Calculated properties

r²SCAN gives Sr6Hg4Si in P4/mmm a D_calc of 6.25 g cm⁻³, a formation energy with respect to competing phases of 40 meV per atom, a cohesion energy of 2.08 eV/atom and a density of states at the Fermi energy of 0.57 per eV per atom.
r²SCAN gives FeRuP8 in C2 a D_calc of 4.40 g cm⁻³, a formation energy with respect to competing phases of 25 meV per atom and a cohesion energy of 4.22 eV/atom.
GGA-PBEsol predicts that CoAlH6 in R-3 has a D_calc of 3.04 g cm⁻³.
r²SCAN predicts that Y5GaGe2 in Cmcm has a D_calc of 5.34 g cm⁻³, a formation energy with respect to competing phases of -3 meV per atom, a cohesion energy of 4.72 eV/atom and a density of states at the Fermi energy of 0.43 per eV per atom.
r²SCAN predicts that Ba2PtHg in Fm-3m has a D_calc of 8.87 g cm⁻³, a formation energy with respect to competing phases of 112 meV per atom, a cohesion energy of 3.19 eV/atom and a density of states at the Fermi energy of 0.82 per eV per atom.
r²SCAN+rVV10 predicts that HfBF in P-3m1 has a D_calc of 9.96 g cm⁻³, a formation energy with respect to competing phases of 177 meV per atom, a cohesion energy of 6.71 eV/atom and a density of states at the Fermi energy of 0.15 per eV per atom.
rev-vdW-DF2 gives Sb2Te3 in R3m a D_calc of 6.25 g cm⁻³. Measurements on Sb2Te3 (R-3m) find a density of 6.5 g/cm³ (300 K).
r²SCAN predicts that MgRh2Ge in Fm-3m has a D_calc of 9.07 g cm⁻³, a formation energy with respect to competing phases of -5 meV per atom, a cohesion energy of 4.76 eV/atom and a density of states at the Fermi energy of 0.27 per eV per atom.
GGA-PBEsol predicts that YBiCu2S4 in P3m1 has a D_calc of 5.68 g cm⁻³.
r²SCAN+rVV10 predicts that K2MoCl6 in I4/mmm has a D_calc of 2.77 g cm⁻³ and a cohesion energy of 3.49 eV/atom.
r²SCAN predicts that SbTe in Fm-3m has a D_calc of 6.62 g cm⁻³, a formation energy with respect to competing phases of 154 meV per atom, a cohesion energy of 2.36 eV/atom and a density of states at the Fermi energy of 0.60 per eV per atom.
rev-vdW-DF2 gives CsBiF4 in Cmc21 a D_calc of 4.99 g cm⁻³ and a formation energy with respect to competing phases of 31 meV per atom.
r²SCAN gives ordered Ba0.5Sr0.5Cd2 in Imm2 a D_calc of 6.12 g cm⁻³, a formation energy with respect to competing phases of 8 meV per atom, a cohesion energy of 1.72 eV/atom and a density of states at the Fermi energy of 0.62 per eV per atom.
r²SCAN+rVV10 gives Cd2PI in P-4m2 a D_calc of 5.07 g cm⁻³ and a cohesion energy of 2.24 eV/atom.
r²SCAN+rVV10 gives K4WGeP4 in I222 a D_calc of 3.06 g cm⁻³ and a cohesion energy of 3.49 eV/atom.
r²SCAN predicts that K2WO4 in C2/m has a D_calc of 4.23 g cm⁻³, a formation energy with respect to competing phases of -105 meV per atom and a cohesion energy of 5.38 eV/atom. In experiments on it, the density is 4.208 g/cm³ (monoclinic).
r²SCAN+rVV10 predicts that K2HfSe3 in P-31m has a D_calc of 4.83 g cm⁻³, a formation energy with respect to competing phases of 25 meV per atom and a cohesion energy of 4.32 eV/atom.
r²SCAN gives LiLuS2 in R-3m a D_calc of 5.26 g cm⁻³, a formation energy with respect to competing phases of -73 meV per atom and a cohesion energy of 5.05 eV/atom.
GGA-PBEsol predicts that SrMgHg2 in Fm-3m has a D_calc of 8.48 g cm⁻³ and a density of states at the Fermi energy of 0.58 per eV per atom.
r²SCAN gives LiAlSiS4 in P222 a D_calc of 2.16 g cm⁻³, a formation energy with respect to competing phases of 25 meV per atom and a cohesion energy of 4.24 eV/atom.
r²SCAN predicts that MgZnTi2O6 in R3 has a D_calc of 4.57 g cm⁻³, a formation energy with respect to competing phases of 29 meV per atom and a cohesion energy of 5.88 eV/atom.
r²SCAN gives LiTiIn4 in Pmmm a D_calc of 6.54 g cm⁻³, a formation energy with respect to competing phases of 185 meV per atom, a cohesion energy of 2.74 eV/atom and a density of states at the Fermi energy of 0.48 per eV per atom.
r²SCAN gives delafossite CuScO2 in R-3m a D_calc of 4.59 g cm⁻³, a formation energy with respect to competing phases of 12 meV per atom and a cohesion energy of 5.99 eV/atom.
r²SCAN predicts that CeRu2Ga2B in P4/mmm has a D_calc of 8.42 g cm⁻³, a formation energy with respect to competing phases of -60 meV per atom, a cohesion energy of 5.40 eV/atom and a density of states at the Fermi energy of 0.38 per eV per atom.
r²SCAN gives Sc2Ge2O7 in Fd-3m a D_calc of 5.20 g cm⁻³, a formation energy with respect to competing phases of -8 meV per atom and a cohesion energy of 6.02 eV/atom.
r²SCAN+D4 gives AgBiSCl2 in Cmcm a D_calc of 5.84 g cm⁻³ and a formation energy with respect to competing phases of -24 meV per atom.
rev-vdW-DF2 gives BiTe in P-3m1 a D_calc of 8.00 g cm⁻³, a formation energy with respect to competing phases of 6 meV per atom and a density of states at the Fermi energy of 0.03 per eV per atom. Measurements on BiTe (P-3m1) find a density of 8.16 g/cm³ (tsumoite, hexagonal).
r²SCAN predicts that Mg2PdSb in Fm-3m has a D_calc of 5.93 g cm⁻³, a formation energy with respect to competing phases of 259 meV per atom, a cohesion energy of 2.88 eV/atom and a density of states at the Fermi energy of 0.34 per eV per atom.
r²SCAN+rVV10 predicts that Zn2(Se2O4)(SeO3) in P1 has a D_calc of 4.33 g cm⁻³ and a cohesion energy of 3.67 eV/atom.
vdW-DF-cx gives SnS in Pnma a D_calc of 5.29 g cm⁻³ and a formation energy with respect to competing phases of -117 meV per atom. When it is measured, the density is 5.08 g/cm³ (orthorhombic).
r²SCAN gives SrSn2Bi2 in R-3m a D_calc of 7.16 g cm⁻³, a formation energy with respect to competing phases of 61 meV per atom, a cohesion energy of 2.94 eV/atom and a density of states at the Fermi energy of 0.04 per eV per atom.
r²SCAN gives Nb3AuB4 in P-6m2 a D_calc of 9.34 g cm⁻³, a formation energy with respect to competing phases of 97 meV per atom and a density of states at the Fermi energy of 0.47 per eV per atom.